Computed values

[LAK on r2SCAN geometries] amorphous InGaZnO4 of low density (5.24 g/cm³), In atom (bonded to 6 O at 2.06 to 2.32 Å), defect-free, quenched sample 3 (remark: such values missed their lab check, which had only other elements; a learned potential made the glass): C_Q(¹¹⁵In) = -111 MHz
[scalar-relativistic PBE0] free pair of neutral boron and tellurium atoms, lowest-lying state found, measured from the free-atom dissociation limit (remark: not checked against measurements): interatomic potential at 0.45 Å = 773.0 eV, interatomic potential at 0.5 Å = 582.1 eV, interatomic potential at 0.6 Å = 336.5 eV, interatomic potential at 0.7 Å = 201.4 eV, interatomic potential at 0.8 Å = 125.5 eV, interatomic potential at 0.9 Å = 80.83 eV
[HSE06 + transition-state theory with a kT/h prefactor] near-interface O vacancy in interface model 2 of SiO2 on Si(001), 1.4 Å into the Si from interface 1, total charge 0, reaction: Si-Si + H2 → Si-H + H-Si (remark: one path at one site in one model; may include a change elsewhere in the stack; not checked against measurements): log10(k_reverse [s⁻¹]) at 125 °C, incl. ZPE = -9.9, log10(k_reverse [s⁻¹]) at 400 °C, incl. ZPE = -0.3
[rev-vdW-DF2//r2SCAN+rVV10] clean Ru(0001) surface, HfCl4 adsorbed on a full inhibitor layer of 3-hexyne (bound by hexyne → C6H9* + ½ H2; 3.2 per nm²), supercell area of 1.57 nm² (remark: not checked against measurements): molecular ΔE_ads (negative for binding) = -0.40 eV
[rev-vdW-DF2] elementary step CH3C(CH)(CH3)NH2* + * → CH3C(C)(CH3)NH2* + H* on Rh(111): d_TS(C-H), breaking bond = 1.53 Å, ν_imag of the transition state (magnitude, slab frozen) = 709 cm^-1, net Bader charge of the adsorbate at the transition state = -0.11 e, ΔZPE‡ (forward) = -0.14 eV
[r2SCAN molecular dynamics] Cl-modified Si(100) (1.7 Cl atoms/nm² added to the clean p(2×2) buckled-dimer surface), recoil ejection of Cl from the surface, outward normal impulse on an outermost chlorine atom bound to 1 surface silicon atom, recoil energy 5.063 eV, one trajectory in a 1.18 nm² simulation cell at 0 K: out-of-plane kinetic energy of the chlorine atom at 10.15 fs = 4.12 eV, out-of-plane kinetic energy of the chlorine atom at 22.47 fs = 2.78 eV, out-of-plane kinetic energy of the chlorine atom at 37.7 fs = 1.71 eV, out-of-plane kinetic energy of the chlorine atom at 57.33 fs = 0.98 eV, out-of-plane kinetic energy of the chlorine atom at 80.94 fs = 0.66 eV
[r2SCAN on r2SCAN+rVV10 geometries] amorphous SiO2 surface with OH at an areal density of 4.1 nm⁻², surface O atom (bonded to Si, and to Zr of the adsorbate; accepting 2 H bonds from O; 0.4 Å below the adsorbate-free surface's top heavy atom; one of 2 alike) beside reacted Zr(NMe2)4 (turned into C8H26N4Zr (with H2 from the slab, on O)), 0.69 nm⁻² coverage (remark: one small patch, and a learned potential made the glass; the surface is metastable, as it has a lower form; other products may be lower): net Bader charge of the oxygen atom in the ground state = -1.53 e, final-state partial charge on O from Bader analysis, including the charge of the core hole = -0.88 e, range of initial-state O 1s core-level shifts among like atoms (max − min) = 0.25 eV
[harmonic transition-state theory on RPBE//rev-vdW-DF2] Si2H6* dissociation to 2 SiH3* on Cu(111) (remark: an adsorbate has partly split; it probably has a faster way to split): lg(k_fwd/s⁻¹) at 200 °C = 12.4, lg(k_fwd/s⁻¹) at 300 °C = 12.5, lg(k_fwd/s⁻¹) at 400 °C = 12.6
[PBEsol on r2SCAN geometries] hydroxylated monoclinic HfO2(001), with 7.6 bridging OH per nm², recoil ejection of OH from the surface, entire OH fragment knocked perpendicularly away from the surface, initially held by 2 O–Hf bonds with its O atom 0.51 Å lower than the highest atom, lateral cell area 1.06 nm², 0 K (remark: not checked against measurements): energy cost of removing a neutral OH group with both fragment and surface held rigid = 6.39 eV
[optB88-vdW//rev-vdW-DF2] elementary step CHCC* → CH* + C2* on θ-CuAl2(001) with Al termination (remark: not checked against measurements; the surface itself rearranges): reaction energy E_rxn, non-interacting separate adsorbates = -0.11 eV
[harmonic transition-state theory on optB88-vdW//rev-vdW-DF2] reaction Rh(Me-amd)(CO)2* + H* → Rh(CO)2* + HMe-amd* on Al/Rh-terminated RhAl(110), HMe-amd: N,N'-dimethylacetamidine, Me-amd: N,N'-dimethylacetamidinate (remark: the same calculation in rev-vdW-DF2 missed its lab check on barriers; the saddle is only one stage's, and another may be higher; DFT didn't follow the whole path): lg(k_f/s⁻¹) at 200 °C, site-normalised, unit coverages = 1.5, lg(k_f/s⁻¹) at 300 °C, site-normalised, unit coverages = 3.6, lg(k_f/s⁻¹) at 400 °C, site-normalised, unit coverages = 5.2, lg(k_rev/s⁻¹) at 300 °C, site-normalised, unit coverages = 3.8
[PBEsol ΔSCF on r2SCAN+rVV10 geometries] clean (010)-oriented NiSi surface (Pnma convention, b shorter than a and c), surface Ni atom (bonded to 4 Si, and to Cl and Mo of the adsorbate; 0.4 Å above the adsorbate-free surface's top heavy atom) beside intact adsorbed MoO2Cl2, 0.89 nm⁻² coverage (remark: its lab check passed, but had no case like this; the thin slab distorts; the surface is metastable, as it has a lower form; its calibration, in a metal, may not carry over): Ni 2p3/2 core-electron binding energy (CEBE) from E_F on a scale anchored to one measured line = 852.88 eV
[HSE06 on r2SCAN+rVV10 geometries] monoclinic (P21/c) HfO2 with Gd on 6.25% of the cation sites and Ta on 6.25% of the cation sites, stress-free, one quasi-random Hf28Gd2Ta2O64 cell (remark: not checked against measurements): E − E_Pca2_1 = -58.7 meV per formula unit
[harmonic transition-state theory on optB88-vdW//rev-vdW-DF2] surface reaction Mo(C6H6)(CO)2_ads → Mo(C6H6)(CO)_ads + CO_ads over Mo(110) (remark: the same calculation in rev-vdW-DF2 missed its lab check on barriers; the saddle has no imaginary mode on a rigid slab; the barrier may be too low, as DFT didn't follow the whole path): lg(k_fwd/s⁻¹) at 200 °C = 6.7, lg(k_fwd/s⁻¹) at 300 °C = 7.8, lg(k_fwd/s⁻¹) at 400 °C = 8.6
[PBE0-D3(BJ)//ωB97X-D3(BJ)] gas-phase dissociative ionization e⁻ + ZnMe(hfac) → ZnMe + hfac⁺ (rearranged) + 2 e⁻, hfac: hexafluoroacetylacetonato (remark: not checked against measurements): thermodynamic threshold (T = 0 K) = 14.41 eV
[scalar-relativistic PBE0] an isolated pair of neutral O and Ne atoms, lowest electronic state found, relative to the separate atoms (remark: not checked against measurements): interatomic potential at 0.3 Å = 861.9 eV, interatomic potential at 0.35 Å = 599.7 eV, interatomic potential at 0.4 Å = 422.8 eV, interatomic potential at 0.45 Å = 301.9 eV, interatomic potential at 0.5 Å = 218.0 eV, interatomic potential at 0.6 Å = 117.6 eV
[HSE06-D3(BJ)//r2SCAN+rVV10] AlN(0001) with 75% of the surface Al atoms bearing NH2 and 25% bearing NH3, reaction BuPO3H2 → PC4H10O3* + H* (BuPO3H2 = butylphosphonic acid), supercell area of 1.00 nm² (remark: not checked against measurements; the polar slab has an unscreened field): energy of the adsorbed products relative to the separated reactants = -1.59 eV
[ωB97M-V/C-PCM//B3LYP-D4] cleavage of the Si–Si bond in the Si cluster model Si(SiH3)(OH)F-SiH3 by HF in water, 3 extra explicit H2O, [etchant] = 1 M, associative pathway (remark: this method missed its lab check; in ωB97M-V/SMD it lies below a neighboring minimum, so is no barrier from that side): G(TS3, H transfer) − G(isolated reactants) at 25 °C = 62.1 kJ mol⁻¹
[PBE0-D3(BJ)//ωB97X-D3(BJ)] gas-phase EI fragmentation pathway InFBr2 + e⁻ → InBr2 + F⁺ + 2e⁻ (remark: not checked against measurements): thermodynamic threshold (T = 0 K) = 21.71 eV
[HSE06 on r2SCAN geometries] amorphous phase of In-Ga-Zn-O with 1:3:2 cation stoichiometry, Zn atom (bonded to 4 O; 3.40 Å from the defect) at an O vacancy (charge +2; the missing O was bonded to 3 Ga; nearest metals Ga at 1.9 Å, Ga at 1.9 Å, Ga at 2.4 Å, Zn at 2.7 Å and Zn at 3.1 Å) (remark: such values missed their lab check; a learned potential made the glass): ⁶⁷Zn quadrupole coupling C_Q (eQV_zz/h) = -16.5 MHz
[transition-state theory on optB88-vdW//r2SCAN+rVV10 (no better than guessing on published processes)] Cu(111) (bare) versus SiOCH, represented by methylated amorphous SiO2 with 2.8 Si–CH3 and 1.4 OH per nm², initial uptake of pentakis(dimethylamido)tantalum after the inhibitor acetic acid (100 Pa; a full layer wherever it stays), 10 Pa precursor partial pressure (remark: r2SCAN+rVV10 missed its lab check on sticking probabilities; first steps on ideal surfaces, not a film's selectivity; one patch of a glass that a learned potential made; the limits are for a further step that takes 1 s or no time; the slab may have a lower form; this approach missed its lab check on selectivity; uptake on Cu(111) is rough): lower limit of the common logarithm of the Cu(111)-to-SiOCH uptake-rate ratio at 150 °C = -24.4, lower limit of the common logarithm of the Cu(111)-to-SiOCH uptake-rate ratio at 250 °C = -19.7, lower limit of the common logarithm of the Cu(111)-to-SiOCH uptake-rate ratio at 350 °C = -16.5, orders of magnitude by which uptake on Cu(111) is faster than on SiOCH at 150 °C, upper limit = -15.1, orders of magnitude by which uptake on Cu(111) is faster than on SiOCH at 250 °C, upper limit = -12.2, orders of magnitude by which uptake on Cu(111) is faster than on SiOCH at 350 °C, upper limit = -10.2
[r2SCAN+rVV10] HfCl4 adsorbed on bare RuO2(110), coverage 0.85 per nm², intact (remark: partly dissociated, with a bond stretched by over 18%; the slab's magnetism is unchecked; the slab's magnetism is probably much exaggerated): net atoms-in-molecules (Bader) charge on the adsorbate = 0.20 e, Φ(with adsorbate) − Φ(without adsorbate) = 1.23 eV, modulus of the adsorbate's Hirshfeld-projected spin magnetic moment = 0.07 μB
[ωB97M-V/SMD//B3LYP-D4] third transition state in the aqueous cleavage of the Si-C bond of SiF3-CH2SiH3 (a cluster model of SiC or SiCO) by F⁻, 3 further explicit waters, etchant at 1 mol/L, associative path; at this point: Si-C breaks and H transfer: WBI(Si–C_leaving) = 0.34, IAO partial charge of the central Si = 1.98 e, IAO charge on the leaving C = -1.11 e
[TASK] an O vacancy near the interface of amorphous Al2O3 on amorphous InGaZnO4, 0.2 Å into the amorphous InGaZnO4 from interface 1, at a site bonded to 1 Al + 1 Ga + 1 Zn (remark: one site in one model; a lower structure may be missing; the same calculation in HSE06 missed its lab check): defect effective U parameter centered on charge state +1 = -0.91 eV
[binary-encounter-Bethe (BEB) theory on Hartree-Fock orbitals with an ωB97M-V threshold] gaseous ZrI3, name: zirconium triiodide (remark: not checked against measurements; Hartree-Fock's electronic state may differ from DFT's): maximum total ionisation cross section by electron impact = 19.6 Å², peak position of the electron-impact ionization cross section = 55 eV
[r2SCAN+rVV10] isolated Re atom on suspended single-layer h-BN with a V_B defect whose 3 nearest-neighbour atoms are replaced by O (remark: this method missed its lab check; the top is a crossing of two electronic states; a second code binds it more weakly): saddle-point energy for permeation relative to the free atom = 1.47 eV
[DFT (PBEsol)] bare beta-Si3N4 (0001), band of the antisymmetric deformation of CH3 bonded to N (mixed with the scissor of CH2 bonded to C and N; antisymmetric deformation of CH3 bonded to C; the higher in wavenumber of 2 such; 7 modes per cell) at the reacting site after the step Hf(NEtMe)4 → Hf(NEtMe)3* + NEtMe*, simulation cell of 1.5 nm² (remark: such values missed their lab check in r2SCAN+rVV10; the product may have lower forms): intensity-weighted centroid of the harmonic frequencies = 1425 cm^-1
[B3LYP-D4/C-PCM] the second transition state in the aqueous cleavage of the Si-O bond of SiF3-OSi(OH)3 (a cluster model of SiO2) by HF with HCl, 3 further explicit waters, etchant at 1 mol/L, its parts already together, associative path; at this point: Si-O forms and H transfer: length of the Si–O bond to the leaving group = 1.726 Å, magnitude of the imaginary frequency ν‡ = 67 cm^-1, r(Si–O, forming) = 2.822 Å, angle between the incoming and leaving groups at the reaction center = 74 degrees
[r2SCAN+rVV10//rev-vdW-DF2] transfer of one hydrogen atom from adsorbed CH2C(CH)NH2 to the Mo/N-terminated β-Mo2N(001) surface to leave adsorbed CH2C(C)NH2 (remark: the same calculation in rev-vdW-DF2 missed its lab check; the program warned about an electronic state): intrinsic activation energy of the surface step, from the adsorbed reactant = 0.33 eV
[r2SCAN+rVV10//rev-vdW-DF2] reaction cod* + O* → cyclo[CCH2CH2CHCHCH2CH2CH]* + OH* on Ir(211), cod: 1,5-cyclooctadiene (remark: not checked against measurements): reaction energy E_rxn, non-interacting separate adsorbates = -0.27 eV
[ωB97M-V//ωB97X-D3(BJ)] the gas-phase dissociation guan⁻ → (CH3)2CHNCNCH(CH3)2⁻ + NMe2, parent molecule: the neutral radical of the N,N'-diisopropyl-2-dimethylamidoguanidinato ligand (remark: not checked against measurements): ΔE_diss(0 K) = 3.25 eV
[r2SCAN on HSE06 geometries] α-Al2O3, nearest-neighbor Ge_Al–H_i pair, charge -1, spin 1/2, about C3 symmetry, nucleus: Al with 6 O at 1.90 to 1.93 Å, 2.99 Å from the atom with the most spin: ²⁷Al nuclear quadrupole coupling constant (NQCC) = 1.41 MHz, Voronoi spin population of the atom = -0.002 electrons